First-principles data

Task: estimate the r2SCAN+U+rVV10 result for AuVCl$_{6}$ in P$\bar{1}$, no. 2.
Answer: atomic volume 25.2 Å³/atom